Simulation summary

F6Rb4Sr [R-3c, no. 167] / r2SCAN shifted to the HSE06 gap / n(E ⊥ c) at 589 nm: 1.43 / index of refraction for c-polarized light (589 nm): 1.44
B6HoO18ScSr6 [R-3, no. 148] / r2SCAN shifted to the HSE06 gap / n(E ⊥ c) at 589 nm: 1.73 / index of refraction for c-polarized light (589 nm): 1.74
Cs2GeP4Zn3 [C222, no. 21] / r2SCAN+rVV10 shifted to the HSE06 gap / a-axis refractive index at 589 nm: 3.26 / index of refraction for b-polarized light (589 nm): 2.76 / index of refraction for c-polarized light (589 nm): 3.27
C15H17N3O3S [P-1] / r2SCAN+rVV10 shifted to the HSE06 gap / principal refractive index at 589 nm (36° from b): 1.56 / n (λ = 589 nm, E at 34° to c): 1.91 / refractive index at 589 nm in a direction 28° from the a axis: 2.79
BaCe2FeS5 [I4/mcm] / r2SCAN shifted to the HSE06 gap / n(E ⊥ c) at 589 nm: 2.86 / index of refraction for c-polarized light (589 nm): 3.69
BeRb4Sb2 [R-3m, no. 166] / r2SCAN+rVV10 shifted to the HSE06 gap / n(E ⊥ c) at 589 nm: 2.43 / index of refraction for c-polarized light (589 nm): 3.18
Cs3O8TlV2 [P-3m1, no. 164] / r2SCAN shifted to the HSE06 gap / n(E ⊥ c) at 589 nm: 1.95 / index of refraction for c-polarized light (589 nm): 1.96
Ba3Fe2MoO9 [P-3m1, no. 164] / r2SCAN+U shifted to the HSE06 gap / n(E ⊥ c) at 589 nm: 2.42 / index of refraction for c-polarized light (589 nm): 2.39
Cl6InLaPb [P-31c, no. 163] / r2SCAN+rVV10 shifted to the HSE06 gap / n(E ⊥ c) at 589 nm: 1.95 / index of refraction for c-polarized light (589 nm): 1.89
AcCsGeO4 [P2_1/m, no. 11] / r2SCAN shifted to the HSE06 gap / index of refraction for b-polarized light (589 nm): 1.74 / refractive index approximately perpendicular to (001) at a wavelength of 589 nm: 1.74 / refractive index at 589 nm in a direction 6° from the a axis: 1.78
BaCaK2Sb2 [Pmc2_1, no. 26] / r2SCAN+rVV10 shifted to the HSE06 gap / a-axis refractive index at 589 nm: 3.43 / index of refraction for b-polarized light (589 nm): 3.29 / index of refraction for c-polarized light (589 nm): 3.36
C24H18N10O10 [P-1, no. 2] / r2SCAN+rVV10 shifted to the HSE06 gap / principal refractive index at 589 nm (36° from b): 1.53 / refractive index at 589 nm in a direction 40° from the a axis: 1.99 / n (λ = 589 nm, E at 36° to c): 2.12